First-principles data

With RPBE//r2SCAN+rVV10, we obtain for the reaction O-AlEt2* + H2O → O-AlEt(OH)* + C2H6 (co-reactant's ligand exchange; following O-H* + AlEt3 → O-AlEt2* + C2H6; the grafted Al is bonded to one O and one OH of the surface) on a-InGaZnO₄ with 6.9 OH/nm² (1.16 nm² surface cell) (remark: not checked against measurements; one patch of a glass that a learned potential made; the reference surface relaxed to a lower form) an adsorption energy prior to reaction, negative for binding of -0.15 eV, an energy change on going from the separated reactants to the separated products of -0.62 eV, a reaction energy ΔE, separated reactants → separated products, at the most favorable site found of -1.95 eV, a reaction energy excluding product desorption (separated reactants to adsorbed products) of -0.45 eV and a desorption energy E_des (gaseous product) of -0.17 eV.